Within optB88-vdW, Ga3AlIn2N6 in P31m is found to have a calculated VBM–CBM gap of 1.40 eV.
LuThAl6 intermetallic in P-6m2 was studied in r2SCAN+SOC, where its density of states within about 0.4 eV of the Fermi energy equals 0.285 states/eV per atom.
the tantalum niobium nitride Ta5NbN6 in P-62m was studied in PET-OMat-S (machine-learned potential), where its E_form equals -1.18 eV/atom.
V_Si^0 (site 1 of 4) in calcium lanthanum silicide Ca3LaSi8 in P-4m2 (calculated in a cell of 24 atoms) was studied in r²SCAN, where its density of states within about 0.4 eV of the Fermi energy equals 0.283 states/eV per atom.
A neutral H interstitial in HfSnGe2O8 in Cmm2 (24-atom cell) was studied in LAK, where its calculated maximum gap around the Fermi energy equals 3.024 eV and its calculated energy gap between occupied and unoccupied states equals 0.000 eV.
B2 ZnAu was studied in GGA-PBEsol, where its density of states within about 0.4 eV of the Fermi energy equals 0.238 states/eV per atom.
Within GGA-PBE, the (010) surface of tantalum niobium carbide TaNbC2 in C2/m (thickness t = 7.9 Å) (remark: doubtful: it includes the strain energy of another functional's geometry) is found to have a surface energy per unit area of 3.26 J/m².
A (001) film of Pt2Ni3Cu (about 12 Å thick ({101} on the underlying tetragonal axes), with Ir for the outermost Ni) was studied in DFT-LDA, where its density of states within about 0.2 eV of the Fermi energy equals 1.469 states/eV per atom, its spin polarisation near the Fermi level equals -15.62 % and its largest on-site spin moment equals 0.436 Bohr magnetons.
The (11-20) surface of sodium tin nitride NaSnN in P63mc (thickness t = 5.0 Å) was studied in GGA-PBEsol, where its ionisation energy equals 3.73 eV.
Within GGA-PBE, a neutral S-on-Re antisite defect in TaReS2Te2 in No. 44 (24-atom cell) is found to have a density of states within about 0.4 eV of the Fermi energy of 0.397 states/eV per atom.
Measurements on SnS2 (P-3m1) find an electron affinity of 4.16 eV (single crystal, 300 K, slight surface contamination, possible band bending, XPS and IPES). Within PBEsol+D3, a two-dimensional crystal of 4H-SnS2 (layer count 1) is found to have a CBM depth below vacuum of 5.54 eV.
The (010) surface of tungsten titanium oxide WTiO4 in Cmmm (thickness t = 3.4 Å) was studied in GGA-PBEsol, where its E_vac − E_F equals 4.73 eV.
Within DFT-LDA, Sr2OS(11-20) surface in R-3m (thickness t = 5.9 Å) is found to have a surface energy per unit area of 1.12 J/m².
Within GGA-PBEsol, the (001) surface of CoNiGeSi in P21/m (17.5 Å film) is found to have an E_vac − E_F of 4.57 eV.
Within HSE06@PBE, a two-dimensional crystal of In2SeS in R3m (2 monolayers) is found to have a calculated VBM–CBM gap of 1.85 eV.
The (11-20) surface of tungsten molybdenum nitride WMoN2 in P3m1 (thickness t = 4.4 Å) was studied in GGA-PBE, where its density of states within about 0.2 eV of the Fermi energy equals 0.472 states/eV per atom.